DFT results

The (010) surface of baddeleyite-type titanium dioxide (9.7 Å slab) was studied in WC, where its ionization energy equals 4.1 eV. As measured, TiO2 (anatase, I41/amd) has an ionisation energy of 7.3 eV (valence band maximum relative to vacuum).
Within DFT (LDA), the (110) surface of Ag2HgGeS2Te2 in Fmm2 (6.0 Å film) is found to have an ionization energy of 5.6 eV.